r2SCAN predicts that Mg3Pt2Hg (#123) has a Bader partial charge averaged over Mg sites of 1.61 e, a Bader partial charge averaged over Pt sites of -1.87 e and a Bader partial charge averaged over Hg sites of -1.08 e.

r2SCAN predicts that Y2Zr3Ga4 (#14) has a Bader partial charge averaged over Y sites of 1.59 e, a Bader partial charge averaged over Zr sites of 1.19 e and a Bader partial charge averaged over Ga sites of -1.69 e.

r2SCAN gives RuGa6 (#63) a Bader partial charge averaged over Ru sites of -0.80 e and a Bader partial charge averaged over Ga sites of 0.13 e.

r2SCAN gives Li2CeCoH8 (#164) a Bader partial charge averaged over Li sites of 0.88 e, a Bader partial charge averaged over Ce sites of 1.92 e, a Bader partial charge averaged over Co sites of 0.26 e and a Bader partial charge averaged over H sites of -0.49 e.

r2SCAN gives V4InAl (#123) a Bader partial charge averaged over V sites of 0.15 e, a Bader partial charge averaged over In sites of -0.57 e and a Bader partial charge averaged over Al sites of -0.04 e.

r2SCAN predicts that AgZn8Ga2 (C2/m) has a Bader partial charge averaged over Ag sites of -0.37 e, a Bader partial charge averaged over Zn sites of 0.07 e and a Bader partial charge averaged over Ga sites of -0.08 e.

r2SCAN+rVV10 predicts that C16H8Fe3N2O9S2 (P-1) has a Bader partial charge averaged over N sites of -1.34 e, a Bader partial charge averaged over H sites of 0.17 e, a Bader partial charge averaged over Fe sites of 0.83 e, a Bader partial charge averaged over C sites of 0.67 e, a Bader partial charge averaged over O sites of -1.19 e and a Bader partial charge averaged over S sites of -0.60 e.

r2SCAN gives LaRuSn3 (#223) a Bader partial charge averaged over La sites of 1.44 e, a Bader partial charge averaged over Ru sites of -0.92 e and a Bader partial charge averaged over Sn sites of -0.17 e.

r2SCAN gives Ti3Fe8Pt (P3m1) a Bader partial charge averaged over Ti sites of 1.36 e, a Bader partial charge averaged over Fe sites of -0.35 e and a Bader partial charge averaged over Pt sites of -1.27 e.

r2SCAN gives Ba2Ir4In13 (#36) a Bader partial charge averaged over Ba sites of 1.21 e, a Bader partial charge averaged over Ir sites of -1.33 e and a Bader partial charge averaged over In sites of 0.22 e.

r2SCAN predicts that FePd3Cu2 (P4/mmm) has a Bader partial charge averaged over Fe sites of 0.78 e, a Bader partial charge averaged over Pd sites of -0.40 e and a Bader partial charge averaged over Cu sites of 0.21 e.

r2SCAN gives Sc2AlGe2 (#71) a Bader partial charge averaged over Sc sites of 1.48 e, a Bader partial charge averaged over Al sites of 0.83 e and a Bader partial charge averaged over Ge sites of -1.90 e.